PbTiO2S (P4/mmm) by SevenNet-0 (machine-learned potential) -> cell volume per atom 15.3 Å^3/atom
SrCaTiSnO6 (Pmmm) by rigid-ion Morse (force field) -> cell volume per atom 12.5 Å^3/atom
RuNiSi2 (P4/mmm) by DFT-PBE -> cell volume per atom 12.0 Å^3/atom
LuAlSn (Imma) by revPBE -> cell volume per atom 23.2 Å^3/atom
Y2ScInN4 (P2/m) by DFT-r2SCAN -> cell volume per atom 13.4 Å^3/atom
yttrium oxyselenide (P-3m1) by DFT-PBEsol -> cell volume per atom 16.9 Å^3/atom
Hg2Zn2S3Se (P3m1), -1.2% (11-20) biaxial strain by DFT (LDA) -> cell volume per atom 22.4 Å^3/atom
K3FeF6 (Fm-3m) by DFT-PBEsol -> cell volume per atom 17.0 Å^3/atom